Simulation summary

PBEsol on r2SCAN+rVV10 geometries run on freestanding (111)-oriented Hf0.5Zr0.5O2 thin film 3 cation layers thick, cut from the ferroelectric orthorhombic Pca2_1 phase, polar c axis, layer-by-layer Hf/Zr ordering, OH⁻ and H⁺ adsorbed on the positive and negative faces respectively, each at 1 per 45 Å² (remark: not checked against measurements) finished: E_surf (mean of both faces, relative to the crystal and free H2O at 0 K) = 1.0 J m-2, total energy referenced to the bulk monoclinic (P21/c) crystal and isolated H2O molecules at T = 0 K = 513.2 meV per cation, parent-crystal ΔE vs. bulk monoclinic (P21/c) = 55.2 meV per cation, energy of reaction of the pristine film with H2O, per charge pair formed on its faces (negative if exothermic) = -1.777 eV
RPBE//rev-vdW-DF2 run on SiCl/IrSi(011), Si-terminated (axes b < a < c), cell cross-section 1.57 nm^2 (remark: not checked against measurements) finished: average formation energy per adsorbate at a coverage of 0.6 nm⁻², relative to gas-phase SiH4, HCl and H2 = -1.48 eV, average formation energy per adsorbate at a coverage of 2.5 nm⁻², relative to gas-phase SiH4, HCl and H2 = -1.64 eV, average formation energy per adsorbate at a coverage of 3.8 nm⁻², relative to gas-phase SiH4, HCl and H2 = -1.59 eV, average formation energy per adsorbate at a coverage of 5.1 nm⁻², relative to gas-phase SiH4, HCl and H2 = -1.53 eV, average formation energy per adsorbate at a coverage of 5.7 nm⁻², relative to gas-phase SiH4, HCl and H2 = -1.39 eV, average formation energy per adsorbate at a coverage of 6.4 nm⁻², relative to gas-phase SiH4, HCl and H2 = -1.27 eV
HSE06 run on dangling bond on a Ga atom back-bonded to two As and one O, near the interface between Al2O3 and In0.5Ga0.5As(001) terminated by cations, 0.5 Å into the In0.5Ga0.5As from interface 2, the lower cation-terminated (001) face of In0.5Ga0.5As against Al2O3, total charge 0, reaction: Ga-H + H2O → Ga-OH + H2 (remark: one path at one site in one model; an end point may not be fully relaxed; the path dips below its end; the products have a lower arrangement; not checked against measurements) finished: ΔE_rxn = 0.42 eV
transition-state theory on optB88-vdW//r2SCAN+rVV10 run on amorphous Si3N4 with 4.3 NH2 and 4.3 NH per nm², reaction [C5H7O2]* + HfCpCl3 → Cl* + [C5H7O2]Hf(C5H5)Cl2 (HfCpCl3 = trichloro(cyclopentadienyl)hafnium) at a full inhibitor layer of acetylacetone (enol) (bound by Hacac + NH2* → C5H7O2* + NH3; 3.4 per nm²), less one molecule per cell,, 1.16 nm² cell, gas at 10 Pa (remark: not checked against measurements; its edge-sharing tetrahedra may be unusually reactive; one patch of a glass that a learned potential made; the slab has a lower form; with estimated vibrations) finished: base-10 logarithm of the per-site net rate in s⁻¹ at 150 °C, assuming no competing reactions = -17.7, base-10 logarithm of the per-site net rate in s⁻¹ at 250 °C, assuming no competing reactions = -15.1, base-10 logarithm of the per-site net rate in s⁻¹ at 350 °C, assuming no competing reactions = -13.2
r2SCAN + transition-state theory run on O vacancy in amorphous In–Ga–O with a cation ratio In:Ga of 1:2, structure 5, 180 atoms per cell (remark: a learned potential made the glass; not checked against measurements) finished: log10 of the effective defect diffusivity in cm²/s at 100 °C, Fermi level at the conduction band minimum, including trapping at charge 0 = -14.3, log10 of the effective defect diffusivity in cm²/s at 200 °C, Fermi level at the conduction band minimum, including trapping at charge 0 = -11.9, log10 of the effective defect diffusivity in cm²/s at 300 °C, Fermi level at the conduction band minimum, including trapping at charge 0 = -10.3, log10 of the effective defect diffusivity in cm²/s at 400 °C, Fermi level at the conduction band minimum, including trapping at charge 0 = -9.2
ωB97M-V/SMD//B3LYP-D4 with 12 explicit outer waters plus a DLPNO-CCSD(T) correction found without them run on aqueous ligand substitution [SnF(OH)3(H2O)2] + HF → [SnF2(OH)2(H2O)2] + H2O (remark: not checked against measurements, and ωB97M-V/SMD's mean absolute error on binding constants is 1.8 log units) finished: log10 equilibrium constant (25 °C) = 6.5
HSE06-D3(BJ)//r2SCAN+rVV10 run on clean (111) surface of bixbyite In2O3, reaction In* + 3 Htfac(g) → In vacancy holding 3 H + In(tfac)3(g) (tfac = trifluoroacetylacetonate) at a top In atom (originally bonded to 5 O), 1.78 nm^2 surface supercell (remark: r2SCAN+rVV10 missed its lab check on which materials etch) finished: total reaction energy per atom removed = -1.06 eV
r2SCAN on HSE06 geometries run on Si, Zn–Zn complex (Zn_{Si}–Zn_{Si}), charge 0, spin 1, about D3d symmetry, nucleus: Si with 3 Si at 2.34 to 2.36 Å and 1 Zn at 2.38 Å, with the most spin, mean of 6 alike (remark: the ground state is unsure; probably depends on the cell's size; the isotropic part lacks core polarization) finished: ²⁹Si isotropic hyperfine coupling constant = -17.1 MHz, anisotropic part b of the silicon-29 hyperfine interaction (where A∥ = a + 2b) = -6.66 MHz
transition-state theory on r2SCAN+rVV10 run on bare Ru(0001), tetrakis(tert-butoxo)hafnium adsorbed on a full inhibitor layer of butylphosphonic acid (bound by BuPO3H2 → PC4H10O3* + ½ H2; 5.7 per nm²), 1.57 nm² cell (remark: not checked against measurements; the reference layer relaxed to a lower form; with estimated vibrations) finished: log10(k_des/s⁻¹) for molecular desorption at 150 °C = 11.6
rev-vdW-DF2//r2SCAN+rVV10 run on m-HfO2(-111), initially bare, θ(HBr) = 6.9 nm⁻², reaction HBr(g) → HBr(surface, split or whole), 1.31 nm^2 surface supercell (remark: not checked against measurements; a rebuilt layer, which a real surface needn't reach) finished: mean energy of reaction for building up this coverage from zero = -1.24 eV, mean reaction energy between 5.3 nm⁻² and this coverage = -0.55 eV
PBE0-D3(BJ)//ωB97X-D3(BJ) run on gas-phase ligand exchange MoH2Cp2 + SiH2Cl2 → MoHCp2Cl + SiH3Cl (remark: not checked against measurements) finished: molar reaction enthalpy ΔrH at T = 298 K = 34.3 kJ mol⁻¹
r2SCAN+rVV10 on rescaled rev-vdW-DF2 geometries run on subsurface F interstitial in CoAl(110) (Al/Co termination), 1.5 F atoms/nm², lowest-energy site 2.15–4.3 Å below the surface (remark: the same calculation in rev-vdW-DF2 missed its lab check on pure metals; the slab may have a lower magnetic state) finished: solution energy E_sol of F relative to HF(g) − ½ H2(g) (E_sol < 0 exothermic) = 3.57 eV, energy referenced to fluorine adsorbed on the surface = 4.60 eV
r2SCAN+rVV10//rev-vdW-DF2 run on Ir(CH2CHCH)(CO)3* → Ir(CO)3* + CH2CHCH* on Ir(111) (remark: the same calculation in rev-vdW-DF2 missed its lab check) finished: intrinsic activation energy of the surface step, from the adsorbed reactant = 0.00 eV
optB86b-vdW run on stack of α-In2Se3 (fourfold side down), α-In2Se3 (fourfold side up) and α-In2Se3 (fourfold side down) (bottom to top) in AbBcA BcAaB AbBcA stacking, stacking written from the bottom layer up, anion sites capitalized (remark: not checked against measurements) finished: V_2 − V_1 (mean electrostatic potential at each layer's atoms, layers numbered from the bottom) = 4.3 mV, V_3 − V_2 (mean electrostatic potential at each layer's atoms, layers numbered from the bottom) = -22.4 mV
HSE06 on r2SCAN geometries run on amorphous multicomponent oxide with In, Ga and Zn cations in a mole ratio of 3:1:2, H atom (of a hydroxyl; nearest O at 0.988 and 1.84 Å; its O has Ga at 1.91 Å (which has 4 O), Zn at 1.92 Å (4 O)) at interstitial H (charge +1; as a hydroxyl; nearest metals Zn at 2.2 Å, Ga at 2.5 Å, Ga at 2.8 Å, Zn at 2.8 Å and In at 3.0 Å) (remark: such values missed their lab check, which had only other elements; a learned potential made the glass) finished: quadrupolar coupling C_Q(²H) = 0.231 MHz, η (EFG) = 0.04
rev-vdW-DF2 run on reaction MoO(CH3)F3* + H* → MoOF3* + CH4* on the Mo(110) surface (remark: this method missed its lab check; only an estimate, as no saddle converged) finished: barrier height from the separately adsorbed reactants = 1.24 eV
r2SCAN run on amorphous In-Zn-O with In:Zn = 1:3, In atom (bonded to 4 O and 1 H; to 5 O without the defect; 2.09 Å from the defect) at interstitial H (charge -1; as H on metal; nearest metals In at 2.0 Å, In at 2.1 Å, Zn at 2.4 Å, Zn at 2.6 Å and Zn at 2.7 Å) (remark: such values missed their lab check, which had only other elements; a learned potential made the glass; usually not the lowest form at this charge; the sign means little, as η is near 1) finished: ¹¹⁵In nuclear quadrupole coupling constant (C_Q) = -243 MHz, η (EFG) = 0.96
r2SCAN run on hydrogen-occupied oxygen vacancy (one H) in a-In-Ga-Zn-O, metal atomic ratio In:Ga:Zn = 2:3:1, q = +1, H–Ga = 1.62 Å, H–In = 1.98 Å, nearest O at 2.77 Å from H (remark: a learned potential made the glass; this method's wavenumbers just missed their lab check) finished: highest hydrogen mode frequency, harmonic = 1688 1/cm, Bader charge of the hydrogen atom = -0.44 e
r2SCAN+rVV10 run on cristobalite-like GeSe2 in I-42d, no. 122, vanadium at the Ge position finished: V local moment for q = -3 (PAW sphere) = 1.81 Bohr magnetons
RPBE//rev-vdW-DF2 run on reaction AlCpCl* → AlCl* + (Cp)* on Al-terminated θ-CuAl2(001) (remark: no saddle was found on the path) finished: E_max(proposed path) − E(adsorbed reactant) = 0.41 eV
HSE06+D3(BJ)//r2SCAN+rVV10 run on Mo_2 cluster on α-cristobalite SiO2(101) with 4.9 single silanols per nm², unreacted with the surface (remark: the same calculation in r2SCAN+rVV10 missed its lab check; may include a change of the surface itself; rests on an intact structure that is metastable against reacting with the surface) finished: energy of the heaped or upright form less the flat-lying form = -0.24 eV
transition-state theory with Eckart tunneling on r2SCAN-D4//ωB97X-D3(BJ) run on insertion channel of the gas-phase SiCl2 + SiH2I2 reaction leading to SiH2ISiCl2I (remark: the same calculation in ωB97M-V missed its lab check on rates; may be far slower at low pressure) finished: common logarithm of the high-pressure limiting rate coefficient in cm³ molecule⁻¹ s⁻¹ at 100 °C = -16.8, common logarithm of the high-pressure limiting rate coefficient in cm³ molecule⁻¹ s⁻¹ at 200 °C = -16.5, common logarithm of the high-pressure limiting rate coefficient in cm³ molecule⁻¹ s⁻¹ at 300 °C = -16.2, common logarithm of the high-pressure limiting rate coefficient in cm³ molecule⁻¹ s⁻¹ at 400 °C = -16.0
rev-vdW-DF2 on r2SCAN+rVV10 geometries run on one Au atom on free-standing single-layer h-BN with one missing B atom, under 6% biaxial tensile strain (remark: not checked against measurements; assumes that the spin changes freely; leaving the opening costs more) finished: penetration barrier through the sheet from the landing site = 0.35 eV
r2SCAN+rVV10 run on 5-cation-layer free-standing (100) slab of NaCl-type MgO (Fm-3m), pristine surface (remark: not checked against measurements) finished: interlayer spacing between cation layers 1 and 2 (numbered from the surface, averaged over both faces) = 2.072 Å, interlayer spacing between cation layers 2 and 3 (numbered from the surface, averaged over both faces) = 2.099 Å